DFT results

Q: What does GGA-PBEsol give for Sc5BiSe4 (space group Immm)?
A: The density of states within about 0.2 eV of the Fermi level is 0.548 states/eV per atom, the shear modulus (Hill average) is 41.24 GPa, the Young's modulus (Hill average) is 106.2 GPa, the Poisson's ratio (Hill average) is 0.288, the longitudinal speed of sound in a polycrystal is 4.825 km/s and the transverse speed of sound in a polycrystal is 2.634 km/s.

Q: What does r2SCAN meta-GGA give for the (010) facet of monoclinic Al2 Ca3 Ga4 (space group C2/m, monoclinic) (film thickness 8.8 Å)?
A: The density of states within about 0.2 eV of the Fermi level is 0.554 states/eV per atom.

Q: What does vdW-DF-C09 give for the (100) facet of perovskite YRuO<sub>3</sub> (film thickness 11.6 Å)?
A: The density of states within about 0.2 eV of the Fermi level is 0.776 states/eV per atom, the spin polarisation near the Fermi level is -10.53 % and the largest spin moment on one atom is 0.195 μB.

Task: estimate the r2SCAN+D3(BJ)+SOC result for the (10-10) facet of hexagonal Ge2 Pd3 Si1 Ti3 (space group P-62m, hexagonal) (film thickness 17.0 Å).
Answer: density of states within about 0.2 eV of the Fermi level 0.677 states/eV per atom

Task: estimate the SG4 result for Sc2MoGa5 (space group I4mm).
Answer: density of states within about 0.2 eV of the Fermi level 0.441 states/eV per atom

Q: What does HSE06 hybrid DFT give for the (001) facet of tetragonal Mo2 O6 W1 (space group P4<sub>2</sub>/mnm, tetragonal) (film thickness 12.1 Å)?
A: The density of states within about 0.2 eV of the Fermi level is 0.261 states/eV per atom.

Task: estimate the HSE12 result for the (100) facet of tetragonal As1 Ca1 In1 (space group P4/nmm, tetragonal) (film thickness 12.5 Å).
Answer: density of states within about 0.2 eV of the Fermi level 0.235 states/eV per atom

Q: What does MS0 give for tetragonal Cu1 Ga5 Ti4 (space group P4/m, tetragonal)?
A: The density of states within about 0.2 eV of the Fermi level is 0.571 states/eV per atom.

Q: What does WC give for the (001) facet of tetragonal Al3 Fe2 (space group I4/mmm, tetragonal) (film thickness 7.1 Å)?
A: The density of states within about 0.2 eV of the Fermi level is 0.809 states/eV per atom and the largest spin moment on one atom is 0.000 μB.

Task: estimate the GGA-PBEsol result for the (010) surface of MgV2Se4 (space group C2/m) (8.5 Å film).
Answer: density of states within about 0.2 eV of the Fermi level 0.572 states/eV per atom

Task: estimate the HSE06 hybrid DFT result for the (110) surface of Mg3TiNi4 (space group P4/mmm) (8.4 Å film).
Answer: density of states within about 0.2 eV of the Fermi level 0.446 states/eV per atom

Task: estimate the r2SCAN+rVV10 result for monoclinic cobalt ditelluride (space group C2/m, monoclinic).
Answer: density of states within about 0.2 eV of the Fermi level 0.360 states/eV per atom

Q: What does HLE17 give for the (100) surface of TiAgAl2 (space group I-4m2) (9.7 Å film)?
A: The density of states within about 0.2 eV of the Fermi level is 0.997 states/eV per atom.

Task: estimate the r2SCAN meta-GGA result for orthorhombic Ga3 Pd1 (space group Cmcm, orthorhombic).
Answer: density of states within about 0.2 eV of the Fermi level 0.220 states/eV per atom

Q: What does GGA-PBEsol give for the (11-20) surface of Co4Pd (space group R-3m) (6.3 Å film)?
A: The density of states within about 0.2 eV of the Fermi level is 1.102 states/eV per atom, the spin polarisation near the Fermi level is -69.81 % and the largest spin moment on one atom is 1.946 μB.

Q: What does mBEEF give for the (100) surface of HfTi2C (space group Cmmm) (11.4 Å film)?
A: The density of states within about 0.2 eV of the Fermi level is 0.949 states/eV per atom.

Task: estimate the r2SCAN meta-GGA result for the (010) facet of orthorhombic Mg1 Ni5 P2 (space group Immm, orthorhombic) (film thickness 9.6 Å).
Answer: density of states within about 0.2 eV of the Fermi level 0.490 states/eV per atom

Q: What does r2SCAN meta-GGA give for a slab model of the (10-10) surface of Ca3 Ge2 In3 Rh1 (~13 Å thick, indexed on the ordered crystal's axes, outermost Ca replaced by Ba)?
A: The density of states within about 0.2 eV of the Fermi level is 0.569 states/eV per atom.

Task: estimate the r2SCAN+rVV10 result for trigonal Ba1 Ir1 O6 Sc1 (space group P312, trigonal).
Answer: density of states within about 0.2 eV of the Fermi level 0.509 states/eV per atom, spin polarisation near the Fermi level 99.96 % and largest spin moment on one atom 0.908 μB

Q: What does r2SCAN+SOC give for the (010) facet of orthorhombic Mg2 Rh3 Si1 (space group Cmmm, orthorhombic) (film thickness 12.7 Å)?
A: The density of states within about 0.2 eV of the Fermi level is 0.329 states/eV per atom.

Task: estimate the GGA-PBEsol result for the (001) facet of tetragonal In1 Pt8 (space group I4/mmm, tetragonal) (film thickness 5.9 Å).
Answer: density of states within about 0.2 eV of the Fermi level 1.178 states/eV per atom

Task: estimate the GGA-PBEsol result for monoclinic C5 Nb2 Ta1 V2 (space group C2/m, monoclinic).
Answer: density of states within about 0.2 eV of the Fermi level 0.379 states/eV per atom, shear modulus (Hill average) 211.1 GPa, Young's modulus (Hill average) 514.5 GPa, Poisson's ratio (Hill average) 0.218, longitudinal speed of sound in a polycrystal 8.251 km/s and transverse speed of sound in a polycrystal 4.952 km/s

Task: estimate the HSE06 hybrid DFT result for the (100) surface of LaSc2Ga2 (space group I4/mmm) (4.4 Å film).
Answer: density of states within about 0.2 eV of the Fermi level 0.960 states/eV per atom

Task: estimate the HSE06 hybrid DFT result for the (110) surface of Ti2Ru3Ni2Al3 (space group P4mm) (6.4 Å film).
Answer: density of states within about 0.2 eV of the Fermi level 0.497 states/eV per atom

Q: What does vdW-DF3-opt2 give for the (110) facet of monoclinic Ni1 Pt1 Zn3 (space group C2/c, monoclinic) (film thickness 8.2 Å)?
A: The density of states within about 0.2 eV of the Fermi level is 0.370 states/eV per atom.

Q: What does r2SCAN+SOC give for LaRu2Ge2 (space group I4/mmm)?
A: The density of states within about 0.2 eV of the Fermi level is 0.413 states/eV per atom.

Task: estimate the vdW-DF3-opt1 result for the (100) facet of orthorhombic Al1 Cu1 Zn2 (space group Pmmn, orthorhombic) (film thickness 8.6 Å) (remark: doubtful).
Answer: density of states within about 0.2 eV of the Fermi level 0.274 states/eV per atom

Task: estimate the SG4 result for the (110) surface of WRu3CoSi5 (space group P4mm) (8.2 Å film).
Answer: density of states within about 0.2 eV of the Fermi level 0.536 states/eV per atom

Q: What does GGA-PBEsol give for the (100) facet of orthorhombic As1 S2 Y3 (space group Immm, orthorhombic) (film thickness 3.9 Å)?
A: The density of states within about 0.2 eV of the Fermi level is 0.720 states/eV per atom.

Task: estimate the GGA-PBEsol result for the (11-20) surface of La3P2 (space group R-3m) (4.1 Å film).
Answer: density of states within about 0.2 eV of the Fermi level 1.310 states/eV per atom

Q: What does r2SCAN meta-GGA give for the (110) facet of tetragonal Ag1 Cu4 (space group I4/mmm, tetragonal) (film thickness 5.6 Å) (remark: doubtful)?
A: The density of states within about 0.2 eV of the Fermi level is 0.337 states/eV per atom.

Q: What does optB88-vdW give for the (11-20) facet of hexagonal In1 Zr2 (space group P6<sub>3</sub>/mmc, hexagonal) (film thickness 10.0 Å)?
A: The density of states within about 0.2 eV of the Fermi level is 1.253 states/eV per atom.